Computed values

r2SCAN+U+rVV10 gives Cs2MnVBr6 (Fm-3m) a holes' least distance to the next band, among the states near their edge of 0.00 eV, a hole mass in the lightest direction of 4.03 mₑ, a hole mass in the heaviest direction of 4.03 mₑ and a holes' distance to the next band at their edge of 0.00 eV.

r2SCAN+rVV10 gives Sr2Sb (I4/mmm) a width of the hyperbolic range of photon energy of 0.13 eV, a chroma C* of 13, a lightness L* of 63, a redness a* of -1, a yellowness b* of -13 and a share of sunlight that a flat surface absorbs of 70 %.

HSE06 predicts that TlYO2 (P63/mmc) has a computed band gap of 2.3 eV.

HSE06 predicts that LiTlO2 (I41/amd) has a computed band gap of 1.2 eV.